Computed values

The reaction O-H* + MoOCl4 → O-MoOCl3* + HCl at a full inhibitor layer of trimethoxy(propyl)silane (bound by Si(nPr)(OMe)3 + H* → SiC5H13O2* + CH4O; 2.8 per nm²), less one molecule per cell, on amorphous SiO2 film surface with an areal OH density of 4.1/nm² (1.45 nm² supercell, gas pressure 10 Pa) was studied in transition-state theory on r2SCAN+rVV10 (remark: not checked against measurements; one patch of a glass that a learned potential made; the slab has a lower form; with estimated vibrations), where its log₁₀ of the net reaction rate per surface site (s⁻¹) at 250 °C, side reactions ignored equals 1.3, its log₁₀ of the net reaction rate per surface site (s⁻¹) at 400 °C, side reactions ignored equals 0.9 and its log₁₀ of the net reaction rate per surface site (s⁻¹) at 550 °C, side reactions ignored equals 0.6.